The reaction P=O + HCl → P(Cl)-OH of one molecule with one P=O bond in borophosphosilicate glass (Si28B6P4O75, B:P:Si = 3:2:14) (at one 1.45 Å bond picked as typical, with the attacked P bonded to O at 1.45, O at 1.56, O at 1.56 and O at 1.58 Å, and the double bond's O to 1 P) was studied in r²SCAN+rVV10 (remark: this method missed its lab check on reaction energies; the glass is a bond-switching model; includes a lasting rearrangement of the glass), where its free energy change of the reaction at 25 °C with every gaseous species at 1 bar equals 1.22 eV, its free energy change of the reaction at 400 °C with every gaseous species at 1 bar equals 1.80 eV and its free energy change of the reaction at 900 °C with every gaseous species at 1 bar equals 2.55 eV.
The reaction Si-O + H2 → Si-H + H-O of one molecule with one Si-O bond in non-crystalline Zn2SiO4 (at one 1.65 Å bond picked for a low product, with the attacked Si bonded to 4 O, and the leaving O to 1 Si and 2 Zn at angles of 91° and 111° to the bond) was studied in r²SCAN+rVV10 (remark: this method missed its lab check on reaction energies; a learned potential made the glass; other bonds change too; the search is unsure in glasses with a metal; reducing the cations instead may be far more favourable), where its free energy change of the reaction at 25 °C with every gaseous species at 1 bar equals 0.80 eV, its free energy change of the reaction at 400 °C with every gaseous species at 1 bar equals 1.29 eV and its free energy change of the reaction at 900 °C with every gaseous species at 1 bar equals 1.96 eV.
Within r²SCAN+rVV10, the reaction Se-Se + HCl → Se-Cl + H-Se of one molecule with one Se-Se bond in non-crystalline GeSe2 (at one 2.35 Å bond picked as typical, with the attacked Se bonded to 1 Se and 1 Ge, and the leaving Se to 1 Se and 1 Ge at an angle of 96° to the bond) (remark: this method missed its lab check on reaction energies; a learned potential made the glass; the attacked bond doesn't fully break) is found to have a free energy change of the reaction at 25 °C with every gaseous species at 1 bar of 0.90 eV, a free energy change of the reaction at 400 °C with every gaseous species at 1 bar of 1.43 eV and a free energy change of the reaction at 900 °C with every gaseous species at 1 bar of 2.11 eV.
The reaction Si-H + HBr → Si-Br + H2 of one molecule with one Si-H bond in silicon (amorphous, hydrogenated, 10 at.% H, cell formula H12Si108) (at one 1.49 Å bond picked for a low transition state, with the attacked Si bonded to H at 1.49, Si at 2.37, Si at 2.42 and Si at 2.48 Å, and the leaving H to 1 Si) was studied in r²SCAN+rVV10 (remark: this method missed its lab check on reaction energies; a learned potential made the glass; some cells of the glass have a lower form), where its G(products) − G(reactants) at 25 °C with the by-product in the gas phase and each gas at 1 bar equals -0.84 eV, its G(products) − G(reactants) at 400 °C with the by-product in the gas phase and each gas at 1 bar equals -0.75 eV and its G(products) − G(reactants) at 900 °C with the by-product in the gas phase and each gas at 1 bar equals -0.65 eV.
The reaction Ge-Ge + H2S → Ge-SH + H-Ge of one molecule with one Ge-Ge bond in non-crystalline GeSe (at one 2.59 Å bond picked for a low transition state, with the attacked Ge bonded to 3 Se and 1 Ge, and the leaving Ge to 2 Se and 2 Ge at angles of 95°, 100° and 168° to the bond) was studied in r²SCAN+rVV10 (remark: this method missed its lab check on reaction energies; a learned potential made the glass; other bonds change too), where its free energy change of the reaction at 25 °C with every gaseous species at 1 bar equals 1.08 eV, its free energy change of the reaction at 400 °C with every gaseous species at 1 bar equals 1.69 eV and its free energy change of the reaction at 900 °C with every gaseous species at 1 bar equals 2.45 eV.
Within r²SCAN+rVV10, the reaction Si-O + CH3OH → Si-OCH3 + H-O of one molecule with one Si-O bond in a-SiOCN containing 11 at.% H (Si40O40N18C10H14 cell) (at one 1.68 Å bond picked for a low product, with the attacked Si bonded to 2 O, 1 N and 1 C, and the leaving O to 2 Si at an angle of 153° to the bond) (remark: this method missed its lab check on reaction energies; the glass is a bond-switching model) is found to have a free energy change of the reaction at 25 °C with every gaseous species at 1 bar of -0.32 eV, a free energy change of the reaction at 400 °C with every gaseous species at 1 bar of 0.35 eV and a free energy change of the reaction at 900 °C with every gaseous species at 1 bar of 1.21 eV.
Within r²SCAN+rVV10, the reaction Al-O + HCl → Al-Cl + H-O of one molecule with one Al-O bond in amorphous Al2SiO5 (at one 1.75 Å bond picked as typical, with the attacked Al bonded to 4 O, and the leaving O to 1 Si and 2 Al at angles of 116° and 150° to the bond) (remark: this method missed its lab check on reaction energies; a learned potential made the glass; other bonds change too; the search is unsure in glasses with a metal; the attacked bond doesn't fully break) is found to have a free energy change of the reaction at 25 °C with every gaseous species at 1 bar of 2.93 eV, a free energy change of the reaction at 400 °C with every gaseous species at 1 bar of 3.54 eV and a free energy change of the reaction at 900 °C with every gaseous species at 1 bar of 4.33 eV.
Within r²SCAN+rVV10, the reaction Mg-O + HF → Mg-F + H-O of one molecule with one Mg-O bond in non-crystalline CaMgSi2O6 (at one 1.92 Å bond picked as typical, with the attacked Mg bonded to 4 O, and the leaving O to 1 Si, 1 Mg and 1 Ca at angles of 128° and 133° to the bond) (remark: this method missed its lab check on reaction energies; a learned potential made the glass; other bonds change too; the search is unsure in glasses with a metal; the molecule falls apart with no barrier; the attacked bond doesn't fully break) is found to have a free energy change of the reaction at 25 °C with every gaseous species at 1 bar of 0.08 eV, a free energy change of the reaction at 400 °C with every gaseous species at 1 bar of 0.68 eV and a free energy change of the reaction at 900 °C with every gaseous species at 1 bar of 1.45 eV.
The reaction Si-O + CH3OH → Si-OCH3 + H-O of one molecule with one Si-O bond in hydrogen-free silicon oxycarbide glass with 9 atomic percent carbon (simulated as Si42C10O64) (at one 1.67 Å bond picked for a low transition state, with the attacked Si bonded to 4 O, and the leaving O to 2 Si at an angle of 158° to the bond) was studied in r²SCAN+rVV10 (remark: this method missed its lab check on reaction energies; the glass is a bond-switching model), where its free energy change of the reaction at 25 °C with every gaseous species at 1 bar equals -0.76 eV, its free energy change of the reaction at 400 °C with every gaseous species at 1 bar equals -0.14 eV and its free energy change of the reaction at 900 °C with every gaseous species at 1 bar equals 0.64 eV.
Within r²SCAN+rVV10, the reaction Nb-O + HCl → Nb-Cl + H-O of one molecule with one Nb-O bond in non-crystalline Nb2O5 (at one 1.94 Å bond picked as typical, with the attacked Nb bonded to 7 O, and the leaving O to 2 Nb at an angle of 166° to the bond) (remark: this method missed its lab check on reaction energies; a learned potential made the glass; other bonds change too; the search is unsure in glasses with a metal; the molecule falls apart with no barrier; the attacked bond doesn't fully break) is found to have a free energy change of the reaction at 25 °C with every gaseous species at 1 bar of 0.58 eV, a free energy change of the reaction at 400 °C with every gaseous species at 1 bar of 1.19 eV and a free energy change of the reaction at 900 °C with every gaseous species at 1 bar of 1.98 eV.
The reaction Ge-O + NH3 → Ge-NH2 + H-O of one molecule with one Ge-O bond in non-crystalline GeO2 (at one 1.76 Å bond picked for a low product, with the attacked Ge bonded to 4 O, and the leaving O to 2 Ge at an angle of 142° to the bond) was studied in r²SCAN+rVV10 (remark: this method missed its lab check on reaction energies; a learned potential made the glass), where its free energy change of the reaction at 25 °C with every gaseous species at 1 bar equals -0.33 eV, its free energy change of the reaction at 400 °C with every gaseous species at 1 bar equals 0.30 eV and its free energy change of the reaction at 900 °C with every gaseous species at 1 bar equals 1.09 eV.
Within r²SCAN+rVV10, the reaction Si-O + HF → Si-F + H-O of one molecule with one Si-O bond in non-crystalline Y2Si2O7 (at one 1.65 Å bond picked for a low product, with the attacked Si bonded to 4 O, and the leaving O to 1 Si and 2 Y at angles of 92° and 122° to the bond) (remark: this method missed its lab check on reaction energies; a learned potential made the glass; other bonds change too; the search is unsure in glasses with a metal; the molecule falls apart with no barrier) is found to have a free energy change of the reaction at 25 °C with every gaseous species at 1 bar of -0.96 eV, a free energy change of the reaction at 400 °C with every gaseous species at 1 bar of -0.38 eV and a free energy change of the reaction at 900 °C with every gaseous species at 1 bar of 0.37 eV.
Within r²SCAN+rVV10, the reaction Si-N + HCl → Si-Cl + H-N of one molecule with one Si-N bond in non-crystalline Si2N2O (at one 1.73 Å bond picked for a low transition state, with the attacked Si bonded to 1 O and 3 N, and the leaving N to 3 Si at angles of 93° and 156° to the bond) (remark: this method missed its lab check on reaction energies; a learned potential made the glass; the attacked bond doesn't fully break) is found to have a free energy change of the reaction at 25 °C with every gaseous species at 1 bar of 0.61 eV, a free energy change of the reaction at 400 °C with every gaseous species at 1 bar of 1.23 eV and a free energy change of the reaction at 900 °C with every gaseous species at 1 bar of 2.03 eV.
The reaction Si-H + HBr → Si-Br + H2 of one molecule with one Si-H bond in hydrogenated amorphous silicon carbonitride (SiCN:H) with 21% H (modelled as Si46N32C26H28) (at one 1.5 Å bond picked as typical, with the attacked Si bonded to H at 1.50, C at 1.82, C at 1.84 and C at 1.88 Å, and the leaving H to 1 Si) was studied in r²SCAN+rVV10 (remark: this method missed its lab check on reaction energies; the glass is a bond-switching model; this glass's gap and easiest reactions may be those of defects), where its G(products) − G(reactants) at 25 °C with the by-product in the gas phase and each gas at 1 bar equals -0.41 eV, its G(products) − G(reactants) at 400 °C with the by-product in the gas phase and each gas at 1 bar equals -0.31 eV and its G(products) − G(reactants) at 900 °C with the by-product in the gas phase and each gas at 1 bar equals -0.20 eV.
Within r²SCAN+rVV10, the reaction Si-CH3 + H2S → Si-SH + CH4 of one molecule with one Si-CH3 bond in porous organosilica glass (SiCOH) with Me/Si = 2/3 (simulation cell: Si27C18O45H54) (at one 1.84 Å bond picked as typical, with the attacked Si bonded to O at 1.62, O at 1.62, O at 1.64 and C at 1.84 Å, and the leaving C to H at 1.09, H at 1.09, H at 1.10 and Si at 1.84 Å at angles of 111°, 111° and 111° to the bond) (remark: this method missed its lab check on reaction energies; the glass is a bond-switching model) is found to have a G(products) − G(reactants) at 25 °C with the by-product in the gas phase and each gas at 1 bar of -0.52 eV, a G(products) − G(reactants) at 400 °C with the by-product in the gas phase and each gas at 1 bar of -0.45 eV and a G(products) − G(reactants) at 900 °C with the by-product in the gas phase and each gas at 1 bar of -0.35 eV.
Within r²SCAN+rVV10, the reaction In-O + HCl → In-Cl + H-O of one molecule with one In-O bond in non-crystalline InGaZnO4 (at one 2.09 Å bond picked for a low transition state and for a low product, with the attacked In bonded to 5 O, and the leaving O to 1 Zn and 2 In at angles of 93° and 132° to the bond) (remark: this method missed its lab check on reaction energies; a learned potential made the glass; other bonds change too; the search is unsure in glasses with a metal; the molecule falls apart with no barrier; includes a lasting rearrangement of the glass) is found to have a free energy change of the reaction at 25 °C with every gaseous species at 1 bar of -0.01 eV, a free energy change of the reaction at 400 °C with every gaseous species at 1 bar of 0.59 eV and a free energy change of the reaction at 900 °C with every gaseous species at 1 bar of 1.36 eV.